Calculated properties

intermetallic Sc3TiAl4 [P4/mmm] by r²SCAN → unscreened Drude ħω_p 2.93 eV, lowest unscreened intraband plasma energy over electric-field directions 2.77 eV, energy of the lowest-lying plasmon 14.98 eV, total solar absorptance of an opaque surface 44 %, VLT (10 nm film) 18 %, width of the photon-energy range with hyperbolic dispersion 0.00 eV
intermetallic AgSn2Bi [R-3m] by r²SCAN+rVV10 → interband imaginary permittivity ε″ at 0.5 eV 80, interband imaginary permittivity ε″ at 0.75 eV 55, interband imaginary permittivity ε″ at 1 eV 39, interband imaginary permittivity ε″ at 1.25 eV 26, interband imaginary permittivity ε″ at 1.5 eV 18, interband imaginary permittivity ε″ at 2 eV 12
intermetallic Sc3Pd12Cu [P4/mmm] by r²SCAN → mean imaginary dielectric constant ε₂ due to interband transitions at wavelengths of 800 to 2500 nm 27
Mg6Ir2Pd [P-3m1] by r²SCAN → reflectance (λ = 450 nm) 49 %, reflectance (λ = 550 nm) 56 %, reflectance (λ = 633 nm) 63 %, reflectance (λ = 650 nm) 63 %
intermetallic TiNi2Pd [P4/mmm] by r²SCAN → plasma frequency ω_p 2.59 eV, RMS Fermi velocity 3.67 ×10⁵ m/s, ρλ 35.2 ×10⁻¹⁶ Ω m², smallest principal plasma frequency 2.44 eV, maximum plasma energy ħω_p 2.66 eV, product of resistivity and electron mean free path along the most favourable axis 34.4 ×10⁻¹⁶ Ω m²
AgBi2Se3Cl [P21/m] by r²SCAN+rVV10 shifted to the HSE06 gap → computed blueshift of the absorption onset from the bandgap 0.58 eV, threshold energy for direct absorption of 10 per micrometer 1.98 eV, α_dir(589 nm) 18 per μm, theoretical maximum power conversion efficiency of a 0.5 μm thick solar cell from direct absorption 16.7 %
KAsBr4 [C2/c] by r²SCAN+rVV10 → hole effective mass along the b axis 1.5 m_0, m_h at 17° to [001] 1.7 m_0, effective hole mass along a direction tilted 17° from the normal to the b–c plane 4.1 m_0
lanthanum bismuth antimonide (La4BiSb3) [I4/mmm] by HSE06 → computed E_g (with SOC) 0.00 eV
Zn3(HPO4)(SeO3)2·H2O [P-1] by r²SCAN → elastic constant C24 -9.3 GPa, elastic constant C25 -2.4 GPa, elastic constant C26 0.4 GPa, elastic constant C34 -2.6 GPa, elastic constant C35 -7.2 GPa, elastic constant C36 -2.5 GPa
ScCoRh2Ga4 [R-3m] by r²SCAN → magnetization M 0.00 μB/atom
intermetallic Ca3Pd6Sn5 [Pmmn] by r²SCAN → NN Pd–Sn separation 2.63 Å, smallest palladium–palladium separation d_min 2.85 Å, NN Ca–Pd separation 3.07 Å
nickel gold fluoride (NiAuF) [Cmc21] by r²SCAN → EFG V_zz (Ni) 5.48 ×10²¹ V/m², asymmetry parameter of the electric field gradient at Ni 0.13, magnitude of the Ni quadrupole coupling constant 21.5 MHz, max. NQR freq. (Ni) 10.8 MHz, EFG V_zz (F) 9.70 ×10²¹ V/m², asymmetry parameter of the electric field gradient at F 0.93